First-principles data

Task: estimate the RPBE//r²SCAN+rVV10 result for the reaction HCl(g) → Cl(surface) + 1/2 H2(g) on initially bare Pd(111), after adsorbing 7.6 Cl per nm² (0.79 nm² cell) (remark: r2SCAN+rVV10 missed its lab check; its electronic state is in doubt; r2SCAN+rVV10's magnetism here may be an artefact).
Answer: mean reaction energy between zero coverage and this coverage 0.02 eV

Task: estimate the r²SCAN with half a core hole result for an O atom (neighbours Ga at 1.83 Å (which has 4 O), Zn at 1.92 Å (4 O), Zn at 2.00 Å (3 O); 3.23 Å from the defect) at an O vacancy (charge 0; the missing O was bonded to 4 Zn; nearest metals Zn at 1.8 Å, Zn at 1.8 Å, Zn at 1.9 Å, Zn at 3.0 Å and Ga at 3.3 Å) in amorphous GaZnO_x (Ga/Zn = 1/1) (spectral broadening 1 eV, measured ZnO peak used as the energy calibration standard) (remark: such values missed their lab check; a learned potential made the glass).
Answer: rising-edge energy at 0.25 Mb in the O K-edge absorption spectrum 531.53 eV, E_centroid (O K-edge XAS, 528–548 eV) 538.98 eV, E_peak (O K-edge XAS, peak 1 of 3) 535.3 eV, position of the 2nd of 3 oxygen K-edge absorption peaks 537.6 eV and O K-edge photoabsorption peak location (no. 3 of 3) 545.1 eV

Q: What does r²SCAN+rVV10 give for a shorted capacitor of tetragonal (P4mm) PbTiO3 (001) on SrO-ended SrRuO3(001) and under SrO-ended SrVO3(001) (17 cation planes thick, ending in TiO2, cubic perovskite SrRuO3 and cubic perovskite SrVO3 strained to fit the film, abrupt single-domain model, polarized away from the top interface, reached by spontaneous reversal from the opposite polarity, planes counted from the interface that the polarization points away from) (remark: not checked against measurements)?
A: The out-of-plane component of the cation–anion relative polar displacement for cation layer 7 is 0.22 Å, the out-of-plane component of the cation–anion relative polar displacement for cation layer 8 is 0.27 Å, the out-of-plane component of the cation–anion relative polar displacement for cation layer 9 is 0.22 Å, the out-of-plane component of the cation–anion relative polar displacement for cation layer 10 is 0.27 Å, the out-of-plane component of the cation–anion relative polar displacement for cation layer 11 is 0.22 Å and the out-of-plane component of the cation–anion relative polar displacement for cation layer 12 is 0.27 Å.

Task: estimate the DFT-r2SCAN result for a Si vacancy with added 4 H near the interface of SiO2 on the polar faces of 4H-SiC (0.7 Å into the 4H-SiC from interface 1, the Si face, (0001), of 4H-SiC against SiO2) (remark: one site in one model; the defect moves or rebonds away from this site; includes a wider rearrangement of the stack; not checked against measurements).
Answer: passivation reaction energy referenced to H2 molecules, with the Fermi level at midgap of 4H-SiC (negative = exothermic) -5.86 eV